Computed values

Ba₃YMg₄ (P4/mmm, No. 123) was studied in r²SCAN, where its mean Bader charge (Ba) equals 0.87 e, its mean Bader charge (Y) equals 0.89 e and its mean Bader charge (Mg) equals -0.88 e. Within r2SCAN+rVV10, AcIF₂ (P3̄m1, No. 164) is found to have a mean Bader charge (Ac) of 2.36 e, a mean Bader charge (I) of -0.68 e and a mean Bader charge (F) of -0.84 e. Within r²SCAN, Sc₂TaCo₉ (R3̄m, No. 166) is found to have a mean Bader charge (Sc) of 1.50 e, a mean Bader charge (Ta) of 1.18 e and a mean Bader charge (Co) of -0.46 e. SrTaRuAs₂ (I4̄m2, No. 119) was studied in r²SCAN, where its mean Bader charge (Sr) equals 1.45 e, its mean Bader charge (Ta) equals 1.35 e, its mean Bader charge (Ru) equals -0.52 e and its mean Bader charge (As) equals -1.14 e. Within r²SCAN, AgGeO(AsO₄) (C2/c, No. 15) is found to have a mean Bader charge (Ag) of 0.74 e, a mean Bader charge (Ge) of 2.60 e, a mean Bader charge (As) of 2.84 e and a mean Bader charge (O) of -1.24 e. Ba5Sn2 (Ibam) was studied in r²SCAN, where its mean Bader charge (Ba) equals 0.88 e and its mean Bader charge (Sn) equals -2.21 e. YF₃ (P6₃/m, No. 176) was studied in r²SCAN, where its mean Bader charge (Y) equals 2.42 e and its mean Bader charge (F) equals -0.81 e. Within r²SCAN, Na₄AuPu₃S₈ (C2/m, No. 12) is found to have a mean Bader charge (Na) of 0.86 e, a mean Bader charge (Au) of 0.37 e, a mean Bader charge (Pu) of 1.87 e and a mean Bader charge (S) of -1.18 e. AgSbP₂S₆ (P1̄, No. 2) was studied in r2SCAN+rVV10, where its mean Bader charge (Ag) equals 0.46 e, its mean Bader charge (Sb) equals 1.32 e, its mean Bader charge (P) equals 1.32 e and its mean Bader charge (S) equals -0.74 e. Na2Ba3Cr4F20 (P21/c) was studied in r2SCAN+U, where its mean Bader charge (Na) equals 0.91 e, its mean Bader charge (Ba) equals 1.77 e, its mean Bader charge (Cr) equals 2.05 e and its mean Bader charge (F) equals -0.77 e. Within r²SCAN, YPt₆Sb (P4/mmm, No. 123) is found to have a mean Bader charge (Y) of 1.81 e, a mean Bader charge (Pt) of -0.48 e and a mean Bader charge (Sb) of 1.06 e. RbScSe₂ (P6₃/mmc, No. 194) was studied in r2SCAN+rVV10, where its mean Bader charge (Rb) equals 0.78 e, its mean Bader charge (Sc) equals 1.83 e and its mean Bader charge (Se) equals -1.30 e.